Calculated properties

Compound; Symmetry; Case; Method; Remark; Result
Si; -; substitutional Pt dopant next to a substitutional S dopant, charge -1, spin 1/2, about Cs symmetry, nucleus: Si with 1 Pt at 2.35 Å and 3 Si at 2.35 to 2.37 Å, 2.35 Å from the atom with the most spin, mean of 2 alike; DD-PBE0 on HSE06 geometries; this charge is never the stable one; net spin on the atom (in its Voronoi cell) 0.132 electrons
β-Si₃N₄; -; Re incorporated on the Si sublattice, charge 0, spin 1/2, about Cs symmetry, nucleus: Si with 4 N at 1.71 to 1.75 Å, 2.98 Å from the atom with the most spin, mean of 2 alike; PBEsol on HSE06 geometries; -; net spin on the atom (in its Voronoi cell) 0.005 electrons
monoclinic HfO₂; #14; S incorporated on the O sublattice next to W incorporated on the Hf sublattice, charge +1, spin 1/2, on the O site with 4 Hf at a mean 2.20 Å, about C1 symmetry, nucleus: Hf with 7 O at 2.03 to 2.24 Å, 3.23 Å from the atom with the most spin; HSE06 hybrid DFT; -; net spin on the atom (in its Voronoi cell) 0.000 electrons
GaN; -; Mn incorporated on the Ga sublattice next to P incorporated on the N sublattice, charge +2, spin 1, about C3v symmetry, nucleus: P with 1 Mn at 2.16 Å and 3 Ga at 2.27 Å, part of the defect, 2.16 Å from the atom with the most spin; DD-PBE0 on HSE06 geometries; -; net spin on the atom (in its Voronoi cell) -0.090 electrons
rutile SnO₂; -; Co incorporated on the Sn sublattice, charge -1, spin 2, about D2h symmetry, nucleus: Co with 6 O at 2.01 to 2.04 Å, part of the defect and with the most spin; DD-PBE0 on HSE06 geometries; -; net spin on the atom (in its Voronoi cell) 3.244 electrons
A-La₂O₃; -; N incorporated on the O sublattice next to Y incorporated on the La sublattice, charge 0, spin 1/2, on the O site with 6 La at a mean 2.73 Å, about Cs symmetry, nucleus: Y with 6 O at 2.24 to 2.73 Å and 1 N at 2.69 Å, part of the defect, 2.69 Å from the atom with the most spin; HSE06 hybrid DFT; -; "net spin on the atom (in its Voronoi cell) -0.002 electrons; net s spin on the atom (in its PAW sphere) -0.001 electrons; net p spin on the atom (in its PAW sphere) -0.001 electrons; net d spin on the atom (in its PAW sphere) -0.002 electrons; net f spin on the atom (in its PAW sphere) 0.001 electrons"
monoclinic ZrO₂; #14; Ir incorporated on the Zr sublattice, charge +2, spin 3/2, about C1 symmetry, nucleus: Zr with 7 O at 2.04 to 2.25 Å, 3.23 Å from the atom with the most spin; HSE06 hybrid DFT; -; "net spin on the atom (in its Voronoi cell) 0.000 electrons; net s spin on the atom (in its PAW sphere) 0.002 electrons; net p spin on the atom (in its PAW sphere) 0.001 electrons; net d spin on the atom (in its PAW sphere) -0.002 electrons"
zinc blende Si₀.₅Ge₀.₅; -; Pt incorporated on the Si sublattice, an ordered alloy, charge +1, spin 1/2, about C3v symmetry, nucleus: Ge with 4 Si at 2.40 to 2.41 Å, 6.12 Å from the atom with the most spin, mean of 3 alike; r²SCAN on HSE06 geometries; sensitive to the k-mesh; net spin on the atom (in its Voronoi cell) 0.015 electrons
GaP; -; Ti incorporated on the Ga sublattice, charge 0, spin 1/2, about D2 symmetry, nucleus: Ga with 4 P at 2.35 to 2.36 Å, 3.89 Å from the atom with the most spin, mean of 4 alike; HSE06 hybrid DFT; -; "net spin on the atom (in its Voronoi cell) 0.009 electrons; net s spin on the atom (in its PAW sphere) 0.004 electrons; net p spin on the atom (in its PAW sphere) 0.006 electrons"
4H-SiC; -; Mg incorporated on the Si sublattice next to F at an interstitial site, 4H polytype, charge 0, spin 1/2, on the quasi-cubic site of Si, about Cs symmetry, nucleus: F with 1 C at 1.44 Å and 1 Mg at 1.79 Å, part of the defect, 2.38 Å from the atom with the most spin; r²SCAN on HSE06 geometries; -; net spin on the atom (in its Voronoi cell) 0.022 electrons
ZrSiO4; I41/amd; P on Si's site, charge 0, spin 1/2, about Cs symmetry, nucleus: Zr with 8 O at 2.19 to 2.33 Å, with the most spin; PBEsol on HSE06 geometries; "this charge is never the stable one; not a gapped ground state in this method"; net spin on the atom (in its Voronoi cell) 0.444 electrons
cubic Y₂O₃; #206; Al incorporated on the Y sublattice next to H at an interstitial site, charge +2, spin 1/2, on the Y site with 6 O at a mean 2.28 Å, about C1 symmetry, nucleus: Al with 4 O at 1.80 to 1.82 Å, part of the defect, 3.09 Å from the atom with the most spin; HSE06 hybrid DFT; -; "net spin on the atom (in its Voronoi cell) -0.005 electrons; net p spin on the atom (in its PAW sphere) -0.001 electrons; net d spin on the atom (in its PAW sphere) -0.001 electrons"
anatase (TiO₂); -; Mn incorporated on the Ti sublattice, charge 0, spin 3/2, about D2d symmetry, nucleus: Mn with 6 O at 1.89 to 1.90 Å, part of the defect and with the most spin; DD-PBE0 on HSE06 geometries; -; net spin on the atom (in its Voronoi cell) 2.835 electrons
Ge; -; Ti at an interstitial site, at the measured lattice, charge +2, spin 1, about C3v symmetry, nucleus: Ti with 10 Ge at 2.57 to 2.93 Å, part of the defect and with the most spin; HSE06 hybrid DFT; -; "net spin on the atom (in its Voronoi cell) 1.500 electrons; net s spin on the atom (in its PAW sphere) 0.012 electrons; net p spin on the atom (in its PAW sphere) 0.014 electrons; net d spin on the atom (in its PAW sphere) 1.277 electrons"
rutile GeO2; P42/mnm; Cd on Ge's site, charge -1, spin 1/2, about D2h symmetry, nucleus: Cd with 6 O at 2.07 to 2.11 Å, part of the defect and with the most spin; r²SCAN on HSE06 geometries; -; net spin on the atom (in its Voronoi cell) 0.184 electrons
hafnon (HfSiO₄); -; Ge incorporated on the Hf sublattice, charge +1, spin 1/2, about C1 symmetry, nucleus: Ge with 6 O at 1.89 to 2.01 Å, part of the defect, 2.91 Å from the atom with the most spin; DD-PBE0 on HSE06 geometries; -; net spin on the atom (in its Voronoi cell) -0.002 electrons
ordered Hf₀.₅Zr₀.₅O₂; #7; Al incorporated on the Hf sublattice next to F incorporated on the O sublattice, polar orthorhombic phase, Hf and Zr in alternate (001) planes, charge +1, spin 1/2, on the O site with 2 Hf and 1 Zr at a mean 2.11 Å, about C1 symmetry, nucleus: Al with 5 O at 1.84 to 1.96 Å, part of the defect, 1.96 Å from the atom with the most spin; HSE06 hybrid DFT; a lower, rearranged state exists; "net spin on the atom (in its Voronoi cell) -0.008 electrons; net s spin on the atom (in its PAW sphere) -0.003 electrons; net p spin on the atom (in its PAW sphere) -0.005 electrons; net d spin on the atom (in its PAW sphere) -0.001 electrons"
zinc-blende InP; F-43m; O on P's site next to interstitial H, charge +1, spin 1/2, about C3v symmetry, nucleus: P with 4 In at 2.55 to 2.56 Å, 8.11 Å from the atom with the most spin, mean of 3 alike; DD-PBE0 on HSE06 geometries; this charge is never the stable one; net spin on the atom (in its Voronoi cell) 0.015 electrons
β-Ga2O3; C2/m; Li on Ga's site, charge -1, spin 1/2, on the Ga site with 4 O at a mean 1.84 Å, about Cs symmetry, nucleus: Ga with 4 O at 1.78 to 1.88 Å, 3.48 Å from the atom with the most spin, mean of 2 alike; DD-PBE0 on HSE06 geometries; -; net spin on the atom (in its Voronoi cell) 0.000 electrons